We ran MS-B86bl on ZrTi3Pt4Pd8 [I4/mmm] (remark: doubtful: it includes the strain energy of another functional's geometry) and found that its energy of mixing ΔE_mix (reference states: ZrPtPd2 and TiPtPd2, both in space group P4/mmm) is 4.873 meV/atom.